Simulation summary

At the phonons alone in PBEsol, with the spins held in order, at 300 K level, Fe3B2 [P4/mbm, no. 127] shows a mean free path of conduction electrons at 300 K limited by lattice vibrations alone of 3.2 nm and a resistivity due to electron-phonon scattering at 300 K of 34.28 μΩ-cm. According to phonons alone in PBEsol, with the spins held in order, at 300 K, ScFe4Ga4Al4 [I4/mmm, no. 139] has a mean free path of conduction electrons at 300 K limited by lattice vibrations alone of 9.3 nm and a resistivity due to electron-phonon scattering at 300 K of 22.84 μΩ-cm.